1. bare amorphous InGaZnO4, one impact of a neutral 25 eV Ar atom, incident along the normal, aimed at a point 0.1 Å from the middle of the widest gap between the top atoms, on a line that passes 1.13 Å from O 1.8 Å below the top and 1.83 Å from Zn 2.4 Å below the top, slab at 0 K: r2SCAN molecular dynamics (remark: the total energy wasn't well conserved; one trajectory, not a mean; a learned potential made the glass) greatest recoil energy of any of the slab's O atoms 6.26 eV, greatest recoil energy of any of the slab's In atoms 3.94 eV, greatest recoil energy of any of the slab's Ga atoms 0.60 eV, greatest recoil energy of any of the slab's Zn atoms 2.08 eV
2. amorphous SiO2 with 4.1 Si-CH3 per nm², one impact of a neutral 25 eV Ar atom, incident along the normal, on a line that passes 0.98 Å from H 1.2 Å above the top and 1.54 Å from H 1.4 Å above the top, slab at 0 K: r2SCAN molecular dynamics (remark: the total energy wasn't well conserved; one trajectory, not a mean; a learned potential made the glass) greatest recoil energy of any of the slab's O atoms 0.72 eV, greatest recoil energy of any of the slab's Si atoms 1.88 eV, greatest recoil energy of any of the slab's C atoms 4.09 eV, greatest recoil energy of any of the slab's H atoms 0.68 eV